We ran rev-vdW-DF2 on subsurface interstitial Cl under the Si-terminated TaSi2(10-12) surface (1.0 Cl atoms/nm², most stable site up to 2.15 Å deep) (remark: a host atom moved far off its site; metastable, as a structure with a displaced host atom lies over 1 eV lower) and found that its perpendicular height of chlorine measured from the outermost atoms of the clean surface is -2.85 Å, its closest chlorine–tantalum contact distance is 2.30 Å, its closest chlorine–silicon contact distance is 2.59 Å and its Bader charge on Cl is -0.76 e.